Computed values

* Ga<sub>6</sub>InAlP<sub>2</sub>As<sub>6</sub> (space group Cm, monoclinic): DFT-LDA electron band mass 0.05 m0
* Sb<sub>4</sub>SSe<sub>3</sub>Te<sub>2</sub> (space group Cm, monoclinic), 2D sheet, 1-layer slab: r2SCAN+rVV10 (remark: doubtful) electron band mass 0.15 m0
* Al<sub>2</sub>Ga<sub>3</sub>As<sub>4</sub>Sb (space group Imm2, orthorhombic): DFT (PBEsol) electron band mass 0.04 m0
* ZnHgCdTe<sub>3</sub> (space group P3m1, trigonal): PBE+D3(BJ) electron band mass 0.03 m0
* CdZn4S5 (space group R3m): DFT-LDA electron band mass 0.16 m0
* LiSbO<sub>2</sub> (space group P4mm, tetragonal), 2D sheet, 3-layer stack: r2SCAN meta-GGA electron band mass 0.37 m0
* Pt<sub>3</sub>HfS<sub>3</sub>Se<sub>5</sub> (space group Pm, monoclinic), 2D sheet, 1-layer slab: PBE+D3(BJ) electron band mass 0.52 m0
* Cd<sub>5</sub>STe<sub>4</sub> (space group Cm, monoclinic): DFT (PBEsol) (remark: doubtful: the gap is so narrow that the bands may be inverted) electron band mass 0.05 m0
* SnGeS<sub>2</sub>Se<sub>2</sub> (space group Pm, monoclinic): r2SCAN+rVV10 electron band mass 0.41 m0
* Al<sub>4</sub>AsP<sub>3</sub> (space group P-43m, cubic): PBEsol+D3(BJ) electron band mass 0.29 m0
* 2H-WSSe (space group P6<sub>3</sub>mc, hexagonal), 2D sheet, 3-layer stack: DFT-LDA (remark: doubtful: the gap is so narrow that the bands may be inverted) electron band mass 0.28 m0
* InP (indium monophosphide): GLLB-SC electron band mass 0.08 m0; vs lab value: electron mass 0.08 m_e (cubic)
* Mo2S3Se (space group P21/m), sheet, 3 layers: r2SCAN+rVV10 electron band mass 0.58 m0
* Al<sub>2</sub>Ga<sub>2</sub>SiO<sub>8</sub> (space group C2/m, monoclinic): DFT (PBEsol) electron band mass 0.36 m0
* AlGaScInO<sub>6</sub> (space group Cm, monoclinic): WC electron band mass 0.32 m0
* SnSi<sub>2</sub>Ge<sub>3</sub> (space group Pmn2<sub>1</sub>, orthorhombic): r2SCAN meta-GGA (remark: doubtful: the gap is so narrow that the bands may be inverted) electron band mass 0.28 m0
* Cu3TaTeSe3 (space group R3m): DFT (PBEsol) electron band mass 1.03 m0
* 2H-tungsten(IV) sulfide: rev-vdW-DF2 electron band mass 0.53 m0
* Ga2Al2PN3 (space group I-42m): DFT-LDA electron band mass 0.17 m0
* HfGeSi<sub>4</sub>N<sub>8</sub> (space group Pm, monoclinic): DFT-LDA electron band mass 0.85 m0
* Sr2HfTiO6 (space group I4/m): RPBE (remark: doubtful) electron band mass 0.83 m0
* BiSbTe<sub>3</sub> (space group Cm, monoclinic), 2D sheet, 2-layer stack: r2SCAN+D4 electron band mass 0.10 m0
* Cd4HgTe2Se3 (space group Cm): r2SCAN meta-GGA electron band mass 0.06 m0
* TiZrSrBaO<sub>6</sub> (space group F-43m, cubic): PBE+U electron band mass 0.65 m0
* 1T-stannic selenide, 2D sheet, 2-layer stack: DFT-LDA electron band mass 0.29 m0
* MgCaSe<sub>2</sub> (space group P4/mmm, tetragonal): DFT-LDA electron band mass 0.27 m0
* In<sub>2</sub>SeS (space group Pmn2<sub>1</sub>, orthorhombic): DFT (PBEsol) electron band mass 0.21 m0
* CdZn<sub>3</sub>TeSe<sub>3</sub> (space group R3m, rhombohedral): DFT (PBEsol) electron band mass 0.08 m0
* 2H-stannic sulfide: PBEsol+D3(BJ) electron band mass 0.32 m0
* AlGa<sub>2</sub>InO<sub>6</sub> (space group R3, rhombohedral): AM05 electron band mass 0.23 m0
* Mo<sub>3</sub>WO<sub>12</sub> (space group Cm, monoclinic), 2D sheet, 2-layer stack: DFT-LDA electron band mass 0.44 m0
* LuY<sub>3</sub>O<sub>3</sub>S<sub>3</sub> (space group Pm, monoclinic): DFT (PBEsol) electron band mass 0.84 m0